| formula | symmetry | theory | bulk elastic modulus [GPa] |
|---|---|---|---|
| Ag4ZnAl3 | I4/mmm | r2SCAN meta-GGA | 101 |
| yttrium aluminum telluride (Y5AlTe4) | I4/m, no. 87 | r²SCAN+rVV10 | 62 |
| LiSrB3S6 | Cc | r2SCAN meta-GGA | 26 |
| YZr3N4 | Cmmm | r2SCAN meta-GGA | 239 |